{"formula": "tungsten dioxide", "sg": "Fm-3m", "xc": "DFT (r2SCAN)", "calculated E_gap [eV]": 0.00}
{"formula": "TlPbCl2Br", "sg": "Pmma", "case": "at 6 GPa", "xc": "GLLB-SC", "calculated E_gap [eV]": 2.42}
{"formula": "Se3Cl2", "sg": "P21/c", "case": "-1.2% uniaxial strain parallel to [100]", "xc": "r2SCAN+D3(BJ)", "calculated E_gap [eV]": 1.82}
{"formula": "CaZn5O6", "sg": "P3m1", "xc": "HSEsol", "calculated E_gap [eV]": 2.40}
{"formula": "w-boron nitride", "sg": "P63mc", "case": "biaxially strained by +1.5% in the (0001) plane", "xc": "GW (G₀W₀@PBE)", "calculated E_gap [eV]": 6.86, "observed": "unstrained BN (phase not stated): band gap 6.4 eV (300 K, indirect)"}
{"formula": "Ga2Al2SbAs3", "sg": "P-4m2", "xc": "SCAN", "calculated E_gap [eV]": 1.05}
{"formula": "InAlPAs", "sg": "R3m", "case": "+1% biaxial strain in the (0001) plane", "xc": "HSE06@PBE", "calculated E_gap [eV]": 1.47}
{"formula": "PdNiSi2", "sg": "Pmc21", "case": "constrained to the CoNiSi2 lattice", "xc": "DFT (r2SCAN)", "calculated E_gap [eV]": 0.00}
{"formula": "NbWMo2S8", "sg": "P-6m2", "xc": "rVV10", "calculated E_gap [eV]": 0.00}
{"formula": "NbWMoSi6", "sg": "Fmm2", "case": "+2.4% biaxial strain in (001), no Poisson relaxation", "xc": "DFT (PBEsol)", "calculated E_gap [eV]": 0.00}
{"formula": "wurtzite magnesium oxide", "sg": "P63mc", "case": "biaxially strained by +2% in the (11-20) plane", "xc": "GW (G₀W₀@PBE)", "calculated E_gap [eV]": 5.60, "observed": "unstrained MgO (rocksalt, Fm-3m): band gap 7.5 eV (approximate value)"}
{"formula": "Al5PAs2Sb2", "sg": "Imm2", "xc": "DFT (PBE)", "calculated E_gap [eV]": 0.64}
{"formula": "Ga5AlN6", "sg": "R3", "case": "-1% uniaxial strain parallel to [0001]", "xc": "HSE06@PBE", "calculated E_gap [eV]": 3.59}
{"formula": "Ti2Nb2VN5", "sg": "R3m", "case": "biaxially strained by +1% in the (0001) plane", "xc": "DFT (PBEsol)", "calculated E_gap [eV]": 0.00}
{"formula": "Hf2P3I3", "sg": "Pm", "xc": "DFT (PBE)", "calculated E_gap [eV]": 0.00}
{"formula": "SnSi3CGe3", "sg": "Cm", "case": "biaxially strained by -2.25% in the (001) plane", "xc": "GFN1-xTB (tight binding)", "calculated E_gap [eV]": 0.00}